First-principles data

formula; system; method; remark; result
gaseous MoF5⁺; singlet, cation of: molybdenum pentafluoride; ωB97X-D3(BJ); -; "shortest center-to-ligand Mo-F distance 1.755 Å; longest center-to-ligand Mo–F distance 1.786 Å; smallest angle between two Mo–F bonds at the same Mo atom 90 deg; widest F–Mo–F angle 180 deg"
gaseous MoF5(NH2)⁺; doublet, cation of: amidopentafluoromolybdenum; ωB97X-D3(BJ); -; "shortest center-to-ligand Mo-F distance 1.767 Å; longest center-to-ligand Mo–F distance 1.793 Å; Mo–N distance 2.227 Å; smallest angle between two Mo–F bonds at the same Mo atom 88 deg; widest F–Mo–F angle 162 deg; smallest F–Mo–N bond angle 81 deg"
gaseous MoF5(NHtBu)⁺; doublet, cation of: (tert-butylamido)pentafluoromolybdenum; ωB97X-D3(BJ); the ion is at best metastable; "shortest center-to-ligand Mo-F distance 1.782 Å; longest center-to-ligand Mo–F distance 1.803 Å; Mo–N distance 2.157 Å; smallest angle between two Mo–F bonds at the same Mo atom 88 deg; widest F–Mo–F angle 166 deg; smallest F–Mo–N bond angle 81 deg"
gaseous MoF5(SH); -; PBE0-D3(BJ); -; "closest Mo-F separation between the central atom and its ligands 1.827 Å; r_max(Mo–F), central atom to ligand 1.843 Å; central-atom-to-ligand Mo-S distance 2.337 Å; partial charge on the central Mo from IAO population analysis 2.10 e; atoms-in-molecules (AIM) charge of the central Mo atom 3.01 e"
gaseous MoF3(NH2)⁺; doublet, cation of: amidotrifluoromolybdenum; ωB97X-D3(BJ); -; "shortest center-to-ligand Mo-F distance 1.788 Å; longest center-to-ligand Mo–F distance 1.794 Å; Mo–N distance 1.832 Å; smallest angle between two Mo–F bonds at the same Mo atom 111 deg; widest F–Mo–F angle 122 deg; smallest F–Mo–N bond angle 101 deg"